Simulation summary

When a pair made of a substitutional In impurity and a Si vacancy in c-silicon (charge -2, spin 1/2, about C2h symmetry, nucleus: In with 6 Si at 2.81 to 2.83 Å, part of the defect, 2.83 Å from the atom with the most spin) is calculated with DD-PBE0 on HSE06 geometries, the Voronoi atomic spin population ρ is 0.004 electrons. When a C-site vacancy in 4H-silicon carbide (4H polytype, charge -1, spin 1/2, on the quasi-cubic site of C, about Cs symmetry, nucleus: Si with 4 C at 1.88 to 1.90 Å, 3.11 Å from the atom with the most spin, mean of 2 alike) is calculated with r2SCAN on HSE06 geometries, the Voronoi atomic spin population ρ is 0.019 electrons. We ran DD-PBE0 on HSE06 geometries on a vacancy of O next to a vacancy of O in HfO2 (Pca21) (charge +1, spin 1/2, on the O site with 3 Hf at a mean 2.10 Å and the O site with 4 Hf at a mean 2.18 Å, about C1 symmetry, nucleus: Hf with 6 O at 2.04 to 2.22 Å, 6.5 Å from the atom with the most spin) (remark: the electron may be partly the host's own) and found that its Voronoi atomic spin population ρ is 0.094 electrons. We ran r2SCAN on HSE06 geometries on a pair made of an O-site vacancy and a Si-site vacancy in sinoite (disilicon dinitride oxide) (charge 0, spin 1, about C1 symmetry, nucleus: Si with 1 O at 1.63 Å and 3 N at 1.69 to 1.74 Å, 1.69 Å from the atom with the most spin, the higher in isotropic coupling's size of 2 such) (remark: the ground state is unsure) and found that its Voronoi atomic spin population ρ is 0.004 electrons. We ran DD-PBE0 on HSE06 geometries on a pair made of Sn on the Si site and a H interstitial in alpha-quartz silica (charge 0, spin 1/2, about C1 symmetry, nucleus: Sn with 3 O at 1.94 to 2.01 Å, part of the defect and with the most spin) and found that its Voronoi atomic spin population ρ is 0.508 electrons. When Si on N's site in β-Si3N4 (P63/m) (charge +2, spin 1/2, on the N site with 3 Si at a mean 1.73 Å, about C1 symmetry, nucleus: Si with 3 N at 1.69 to 1.72 Å and 1 Si at 2.21 Å, 2.21 Å from the atom with the most spin) is calculated with DD-PBE0 on HSE06 geometries, the Voronoi atomic spin population ρ is 0.029 electrons.